Simulation summary

LDA predicts that Mo1 S3 Se1 Ta1 [P3m1, trigonal] has a density of states within about 0.2 eV of the Fermi level of 0.444 states/eV per atom.

r²SCAN predicts that BaSnZnSb2 (barium tin zinc antimonide) [Cmc21, orthorhombic] (under 3 GPa pressure) has a density of states within about 0.2 eV of the Fermi level of 0.114 states/eV per atom.

LDA predicts that IrAu2 [I4/mmm] has a density of states within about 0.2 eV of the Fermi level of 1.151 states/eV per atom, a mean Fermi velocity of 3.186 10⁵ m/s and a largest spin moment on one atom of 0.000 μB.

PBEsol predicts that D019 MoIr3 ((11-20) plane strained biaxially by +2.4%, remaining dimensions unchanged) has a density of states within about 0.2 eV of the Fermi level of 0.633 states/eV per atom, an energy relative to the unstrained cell of 43.05 meV/atom and a mean in-plane stress, positive in tension of 19.01 GPa.